DFT results

We ran r²SCAN on Ru [P63/mmc] (in shear on (10-10) along [-12-10], other stresses relaxed) (remark: past the first instability in r2SCAN) and found that its d_min(Ru–Ru) at peak stress (neighbor pairs of the unstrained lattice) is 2.6 Å and its max. Ru-Ru interatomic distance at max. stress (zero-strain neighbor list) is 2.99 Å.